First-principles data

Within r²SCAN, a substitutional Cr impurity at the Al site in normal spinel MgAl2O4 is found to have a chromium Bader net charge at a total defect charge of +2 of 2.23 e, a chromium Bader net charge at a total defect charge of +1 of 2.09 e, a chromium Bader net charge at a total defect charge of 0 of 1.83 e and a chromium Bader net charge at a total defect charge of -1 of 1.42 e. Within transition-state theory on optB88-vdW//r2SCAN+rVV10, the reaction Si(nPr)Cl3 → Si(nPr)Cl2* + Cl* (Si(nPr)Cl3 = trichloro(propyl)silane) on bare Cu(111) (0.88 nm² cell, gas at 10 Pa) (remark: r2SCAN+rVV10 missed its lab check on sticking probabilities) is found to have an Arrhenius activation energy of the reaction from the adsorbed state at 250 °C of 0.96 eV, a log10 of the surface reaction rate constant relative to the adsorbed state, k in s⁻¹, T = 250 °C of 3.2, a log10 of the rate constant of the reverse reaction in s⁻¹ at 250 °C of -0.9 and a log₁₀ of the forward reaction rate per surface site (s⁻¹) at 250 °C, back reaction ignored of -3.3. Within HSE06 on r2SCAN geometries, a Zn atom (bonded to 4 O at 1.89 to 2.05 Å) in InGaZnO4 in a low-density amorphous state at 4.75 g/cm³ (defect-free, quenched sample 1) (remark: such values missed their lab check; a learned potential made the glass) is found to have a ⁶⁷Zn quadrupolar coupling constant C_Q of 24.5 MHz. Within ωB97M-V/C-PCM//B3LYP-D4, the aqueous cleavage of the Si-H bond of Si(OSiH3)3-H (a cluster model of silicon's native oxide) by HCl (3 further explicit waters, etchant at 1 mol/L, its parts already together, direct path with no adduct) (remark: this method missed its lab check) is found to have a ΔG(separated reactants → reactant complex) at 25 °C of 31.8 kJ/mol, a G(TS) − ΣG(isolated reactants) at 25 °C for Si–Cl formation and Si–H scission with transfer of 2 H of 135.7 kJ/mol and a G(product complex) − G(separated reactants) at 25 °C of -15.4 kJ/mol. Within ωB97M-V/SMD//B3LYP-D4, the second transition state in the aqueous oxidation of the Si-H bond of Si(OSiH3)2(SiH3)-H (a cluster model of silicon's native oxide) by peracetic acid (3 further explicit waters, etchant at 1 mol/L, multistep oxidation; at this point: H-O forms, Si-H breaks, O-O breaks and H transfer) is found to have a Wiberg index of the scissile Si–H bond to the leaving group of 0.61, a net atomic charge of the silicon centre from intrinsic atomic orbitals of 1.26 e and an IAO partial charge of the leaving hydrogen atom of -0.20 e. Within a collision-limit estimate on ωB97M-V//PBE0-D3(BJ), the gas-phase reaction [MoOF4]2 → 2 MoOF4 (remark: not checked against measurements) is found to have a log₁₀ of the upper-bound high-pressure-limit rate coefficient in s⁻¹ at 200 °C of 12.0. SiMe3(OMe) adsorbed on amorphous Al2O3 with 7.2 OH per nm² (coverage 0.90 per nm², intact) was studied in r2SCAN+rVV10 (remark: not checked against measurements; one small patch, and a learned potential made the glass; the surface is metastable, as it has a lower form), where its Ead (negative values indicate attraction to the surface) equals -1.19 eV. Within RPBE at r2SCAN's lattice, a C-on-Si antisite in zinc blende SiC (3C polytype, charge 0, Td symmetry, local vibrational mode: the 2nd highest of 2, 3-fold degenerate, in a phonon gap) (remark: its lab check passed, but had no case like this) is found to have a wave number within the harmonic approximation of 705 cm-1. germanium Ge-Ge bond oxidation (aqueous, oxidizer H2O2, cluster model GeF3-GeH3) (3 further explicit waters, etchant at 1 mol/L, multistep oxidation) was studied in LC-ωPBE-D3(BJ)/SMD//B3LYP-D4 (remark: this method missed its lab check; B3LYP-D4 and ωB97M-V disagree, so the saddle may be misplaced; ωB97M-V's barriers for Ge and SiGe are far above those from measured etch rates), where its largest free energy barrier at 25 °C measured from the reactants or any preceding minimum equals 120.6 kJ/mol and its lg(k/s⁻¹) per bond from Eyring theory at 25 °C and c(etchant) = 1 mol/L equals -8.3. a freestanding ZrO2 membrane with (011) faces and 5 cation layers, derived from the centrosymmetric Pbcn polymorph (indexed on a 5.0 × 5.6 × 5.2 Å cell, bare) was studied in HSE06 on r2SCAN+rVV10 geometries (remark: not checked against measurements; the Pbcn crystal isn't quite a minimum; it may have no barrier to the lower form; only metastable), where its surface energy σ (mean of both faces) equals 1.59 J m⁻², its E_rel (reference: bulk monoclinic P21/c) equals 873.4 meV per cation and its vacuum-level difference ΔE_vac between the two sides (absolute value) equals 0.00 eV. a Si dangling bond (backed by two Si and one O) near the interface of HfO2/SiO2 on Si(001) (0.5 Å into the Si from interface 4, the lower (001) face of Si against SiO2) was studied in HSE06 (remark: one site in one model; this method failed its lab check), where its unrelaxed charge transition level (+1 → 0, initial-state geometry) with respect to the valence band top of Si equals 0.76 eV, its lattice relaxation energy following the vertical +1 → 0 transition equals 0.52 eV and its configuration-coordinate difference ΔQ between the +1 and 0 charge states equals 3.3 amu^½ Å. Within RPBE//r2SCAN+rVV10, the reaction HBr(g) → HBr(surface, split or whole) on initially bare AlN(10-10), after adsorbing 6.5 HBr per nm² (0.93 nm² cell) (remark: not checked against measurements) is found to have an average reaction energy from zero to this coverage of -2.28 eV and a coverage-averaged reaction energy, 4.3 nm⁻² → this coverage of -1.08 eV.